First-principles data

Crystal  Symmetry  System  Functional  Mean distance to the nearest neighbour [Å]  Distance between the film's outermost nuclei [Å]  Shortest distance between two atoms [Å]
rhombohedral InGa$_3$AlP$_5$  R3m, #160  (11-20) slab, 3.9 Å thick layer  r²SCAN  2.303  2.745  2.277